Computed values

crystal; symmetry; case; method; remark; result
rutile SnO2; -; Ca dopant on a Sn site, charge -1, spin 1/2, about Cs symmetry, nucleus: Sn with 6 O at 1.99 to 2.12 Å, 2.12 Å from the atom with the most spin; PBEsol on HSE06 geometries; the isotropic part lacks core polarization; "isotropic ¹¹⁹Sn hyperfine coupling constant A_iso 153 MHz; axial component b of the tin-119 hyperfine tensor (A∥ = A_iso + 2b) 3.07 MHz"
amorphous In-Ga-Zn oxide (In:Ga:Zn = 3:2:1); -; "O atom (bonded to 1 In and 2 Ga; 3.74 Å from the defect) at interstitial H (charge -1; as H on metal; nearest metals Zn at 1.7 Å, In at 2.0 Å, Ga at 3.0 Å, In at 3.3 Å and Zn at 3.4 Å)"; HSE06 on r²SCAN geometries; "such values missed their lab check; a learned potential made the glass; usually not the lowest form at this charge; includes a lasting rearrangement of the glass"; oxygen-17 quadrupolar coupling C_Q 4.21 MHz
CH3CH2O on ruthenium(0001) with a Me-amd precoverage of 3.1 per nm²; -; 1.59 nm² cell, Me-amd: N,N'-dimethylacetamidinate; rev-vdW-DF2; "this method missed its lab check on clean surfaces; the clean surface's cell may differ in width"; ΔΔE_ads vs. clean surface (positive = weaker binding) 0.88 eV
hexagonal La2O3; No. 164; Fe dopant on a La site, under the most favourable growth conditions for the dopant, Δμ_Fe = -3.12 eV and Δμ_La = -7.53 eV relative to the elemental phases; r²SCAN with HSE06 band edges; not checked against measurements; "E_f(q = -3, E_F = E_VBM) 13.84 eV; E_form (E_F at midgap) 1.26 eV"
adsorbed carbon atom on a molybdenum (110) surface already bearing 2.3 acetylacetonate groups per square nanometer; -; 1.75 nm² cell, acac: acetylacetonate; RPBE//rev-vdW-DF2; "the same calculation in rev-vdW-DF2 missed its lab check on clean surfaces; the layer has a lower arrangement that the search missed"; energy of formation from CH4(g) and H2(g) 1.18 eV
amorphous In-Ga-Zn oxide (In:Ga:Zn = 3:1:2); -; "O atom (neighbours Zn at 1.98 Å (which has 4 O), Ga at 2.01 Å (5 O), In at 2.14 Å (5 O), In at 2.37 Å (4 O); 2.31 Å from the defect) at an O vacancy with one H 4.0 Å away (charge -1; as H on metal; the missing O was bonded to 2 In and 2 Zn; the metals nearest to the vacant site are In at 1.3 Å, In at 1.7 Å, In at 2.8 Å, Zn at 3.8 Å and Ga at 3.8 Å)"; HSE06 ΔSCF on r²SCAN geometries; "not checked against measurements; a learned potential made the glass; metals trap two of the electrons, and in HSE06 such forms are almost never as stable as charge +1; without the cell's charged background, about 0.2 eV higher per unit of positive charge"; O 1s core-level shift (CLS) from the mean O binding energy in the pristine film -0.90 eV
amorphous indium gallium zinc oxide (In:Ga:Zn = 10:1:1 in atomic ratio) with interstitial hydrogen; -; model 4 (177 atoms/cell), Fermi level at E_C, reservoir ½H2; HISS; "a learned potential made the glass; not checked against measurements"; formation energy of the most favorable site in the +1 charge state -1.39 eV
single O atom inserted into amorphous Ta50Si20N30; -; single-cell value, strongest binding site, Ta neighbor distances 2.06/2.16/2.16/2.17 Å, w/o ZPE; r2SCAN; "not checked against measurements; a most stable site has a host atom moved to another place, and a lower one may have been missed; a learned potential made the glass"; absorption energy per atom at the most stable site relative to triplet-state O2 gas -3.87 eV
amorphous In-Zn oxide (In:Zn = 1:2); -; O atom (bonded to 3 In at 2.07 to 2.19 Å), defect-free, quenched sample 6; LAK on r²SCAN geometries; "such values missed their lab check; a learned potential made the glass"; oxygen-17 quadrupolar coupling C_Q 4.24 MHz
HfO2 on Si(001); -; "O vacancy (charge +2; 6.6 Å into the amorphous HfO2 from the interface; nearest its centre are O at 1.9 Å, Hf at 2.1 Å and Hf at 2.4 Å) in a stack"; PBEsol on HSE06 geometries; "atoms' shifts narrowly missed their lab check; one small model of the interface"; "defect-induced initial-state O 1s CLS of a single atom at 1.9 Å from the centre of the defect 0.70 eV; defect-induced initial-state Hf 4f CLS of a single atom at 2.1 Å from the centre of the defect 0.62 eV; defect-induced initial-state Hf 4f CLS of a single atom at 2.4 Å from the centre of the defect 0.14 eV; defect-induced ΔE_B(O 1s) (initial state, one atom 2.5 Å from the defect center, lower of 2 distinct values there) 0.23 eV; initial-state O 1s core-electron binding energy shift (ΔCEBE) induced by the defect on one atom lying 2.5 Å from its centre, the higher in value of 2 classes at that radius 0.41 eV; defect-induced initial-state O 1s CLS of a single atom at 2.8 Å from the centre of the defect 0.34 eV"
wurtzite ZnO(0001) carrying 5.6 bridging OH groups per nm²; -; etch step *Zn + *OH + HF(g) + HF(g) → *Zn-F + HF(g) + H2O(g) (HF turning OH into H2O, with a second HF as the proton's relay), supercell cross-section 1.08 nm²; RPBE//r²SCAN+rVV10; "not checked against measurements; the polar slab has an unscreened field"; "overall reaction energy (isolated reactants to isolated products) -0.49 eV; ΔE_r for the most favorable site identified (isolated reactants → isolated products) -0.58 eV"
Σ83 (735)[11-2] symmetric tilt grain boundary in rock-salt ZrN; -; -; RPBE; not checked against measurements; σ_GB (grain boundary energy) 2.089 J/m²
surface step Al(CH3)2Cl(ads) → Al(CH3)Cl(ads) + CH3(ads) on Al/Co-terminated CoAl(110) with a preadsorbed Cl coverage of 6.6 nm⁻²; -; cell cross-section 0.91 nm^2; optB88-vdW//rev-vdW-DF2; "the same calculation in rev-vdW-DF2 missed its lab check on clean surfaces' barriers; an adsorbed state may be short-lived; the program warned about an electronic state; the layer rearranges into a higher form than its reference, and a lower one may exist"; activation barrier relative to the adsorbed reactant 0.27 eV
IrCp(CO)2 adsorbed on Ir(100); -; -; r²SCAN+rVV10//rev-vdW-DF2; "the same calculation in rev-vdW-DF2 missed its lab check on binding energies; an adsorbate's ring lies on the surface, and has nearly left its metal"; "Gibbs adsorption energy within the harmonic approximation at 200 °C and 10 Pa -3.83 eV; Gibbs adsorption energy within the harmonic approximation at 300 °C and 10 Pa -3.52 eV; Gibbs adsorption energy within the harmonic approximation at 400 °C and 10 Pa -3.22 eV"
AlN; -; C–C complex (C_N–C_N), charge +1, spin 1/2, about Cs symmetry, nucleus: Al with 2 N at 1.82 Å and 2 C at 1.87 to 1.97 Å, 1.87 Å from the atom with the most spin; DD-PBE0 on HSE06 geometries; "this charge is never the stable one; the isotropic part lacks core polarization"; "isotropic component of the aluminum-27 hyperfine interaction -13.1 MHz; b(²⁷Al) = (A_∥ − A_iso)/2 -0.87 MHz"
amorphous multicomponent oxide with In, Ga and Zn cations in a mole ratio of 1:3:6; -; "Ga atom (bonded to 4 O; to 5 O without the defect; 2.38 Å from the defect) at an O vacancy holding one H (charge +1; as H on metal; the missing O was bonded to 1 In, 1 Ga and 2 Zn; nearest metals Zn at 1.9 Å, Zn at 2.0 Å, Ga at 2.4 Å, In at 2.4 Å and Zn at 2.9 Å)"; r2SCAN; "not checked against measurements; a learned potential made the glass; without the cell's charged background, about 0.2 eV higher per unit of positive charge; with the core hole its sign may differ"; "initial-state ΔBE(Ga 1s) vs. the Ga mean in the defect-free film 0.23 eV; initial-state Ga 1s core-level binding energy shift relative to the same atom in the defect-free structure 0.30 eV"